- Sr3WO6 [R-3]: r2SCAN net magnetic moment 0.0 μB/atom
- CsGaGe4Se10 [I-4]: r2SCAN+rVV10 net magnetic moment 0.0 μB/atom
- LiAl5O2N4 [P2/m]: r2SCAN net magnetic moment 0.0 μB/atom
- NaMgAlB₂₆C₆N₂₀ [P3, trigonal]: r2SCAN net magnetic moment 0.0 μB/atom
- AcInN₂ [Pnma, orthorhombic]: r2SCAN net magnetic moment 0.0 μB/atom
- KCuSnTe₂ [Pnma, orthorhombic]: r2SCAN+rVV10 net magnetic moment 0.0 μB/atom
- Ba₇Ca₁₆ZnP₁₆ [P3m1, trigonal]: LAK net magnetic moment 0.0 μB/atom
- FeAsO₄ [Pnma, orthorhombic]: r2SCAN+U+rVV10 net magnetic moment 0.0 μB/atom
- As [P3̄m1, trigonal]: r2SCAN+rVV10 net magnetic moment 0.0 μB/atom
- PtTi₁₆V₇O₄₀ [P1̄, triclinic]: r2SCAN+U (remark: the magnetic order is undecided) net magnetic moment 0.0 μB/atom
- NaIr₂ZnGe₂ [P4/nmm, tetragonal]: r2SCAN+rVV10 net magnetic moment 0.0 μB/atom
- NdPaO₄ [Fd3̄m, cubic]: r2SCAN (remark: 4f moments left out) net magnetic moment 0.0 μB/atom
- Sc₆Hf₇Ti₃AsTe₃₁ [P3m1, trigonal]: r2SCAN net magnetic moment 0.0 μB/atom
- Sn5O6 [C2/c]: r2SCAN net magnetic moment 0.0 μB/atom
- CeZrC₂ [R3̄m, rhombohedral]: r2SCAN net magnetic moment 0.0 μB/atom
- SrNiCu₄ [Cmmm, orthorhombic]: r2SCAN net magnetic moment 0.0 μB/atom
- CaPt(CN)₄ [I4/m, tetragonal]: r2SCAN+rVV10 net magnetic moment 0.0 μB/atom
- Al₄BiSb₃ [P4̄3m, cubic]: r2SCAN+rVV10 net magnetic moment 0.0 μB/atom
- Fe5GeB2 [I4/mcm]: r2SCAN net magnetic moment 1.5 μB/atom
- InGaAl₂Sb₄ [I4̄2m, tetragonal]: r2SCAN net magnetic moment 0.0 μB/atom
- Y₂Bi₁₂ScIrO₂₄ [R3̄, rhombohedral]: r2SCAN net magnetic moment 0.0 μB/atom
- LiMnPt₂ [I4/mmm, tetragonal]: r2SCAN net magnetic moment 0.0 μB/atom
- WMo₂C₂O₂ [R3̄m, rhombohedral]: r2SCAN net magnetic moment 0.0 μB/atom
- Sn7Nb4O24 [C2/m]: r2SCAN net magnetic moment 0.0 μB/atom
- Ni2RuTaRe2O11F [Amm2]: r2SCAN (remark: the magnetic order is undecided) net magnetic moment 0.2 μB/atom
- Ni6RuZn [P4/mmm]: r2SCAN net magnetic moment 0.7 μB/atom
- CaAl2Te4 [R-3m]: r2SCAN+rVV10 net magnetic moment 0.0 μB/atom
- Na₇HgIn₉Se₁₈ [P312, trigonal]: r2SCAN+rVV10 net magnetic moment 0.0 μB/atom
- K₂MgSiTe₂S₂ [P4̄2₁m, tetragonal]: r2SCAN net magnetic moment 0.0 μB/atom
- W₂Au [Cmme, orthorhombic]: r2SCAN net magnetic moment 0.0 μB/atom
- YBiSc2S6 [R3]: HSE06 net magnetic moment 0.0 μB/atom
- SnNb₂O₇ [C2/c, monoclinic]: r2SCAN net magnetic moment 0.0 μB/atom